Calculated properties

* CaMg$_8$Cu$_4$ (C2/m), neutral hydrogen at an interstitial site, 26-atom cell, from the pure elements: r²SCAN ΔE$_f$ -0.35 eV
* MgHg$_3$ZnTe$_5$ (Cm), neutral tellurium vacancy (site 4 of 5), 30-atom cell, from the pure elements: vdW-DF3-opt2 (remark: doubtful: it includes the strain energy of another functional's geometry) ΔE$_f$ 3.17 eV
* KCuTe (P-6m2), neutral potassium interstitial, 24-atom cell, from the pure elements: LDA (remark: doubtful: it includes the strain energy of another functional's geometry) ΔE$_f$ 1.12 eV
* ordered W$_{0.375}$Mo$_{0.625}$ (Im-3m), neutral carbon at an interstitial site, 32-atom cell, W-rich: optB88-vdW (remark: doubtful: it includes the strain energy of another functional's geometry) ΔE$_f$ 1.90 eV
* NbMoCo4 (R-3m), neutral Mo vacancy, 36-atom cell, from the pure elements: HSE (remark: doubtful: it includes the strain energy of another functional's geometry) ΔE$_f$ 3.26 eV
* BaIrZnIn (R3m), neutral barium interstitial, 32-atom cell, from the pure elements: MACE-MPA-0 (machine-learned potential) ΔE$_f$ 1.26 eV
* layered LiRhO2 (R-3m), neutral Rh vacancy, 28-atom cell, from the pure elements: TPSS (remark: doubtful: it includes the strain energy of another functional's geometry) ΔE$_f$ 0.85 eV
* SrSn$_2$Se$_3$ (P-3m1), neutral strontium interstitial, 24-atom cell, from the pure elements: GGA-PBEsol ΔE$_f$ -0.58 eV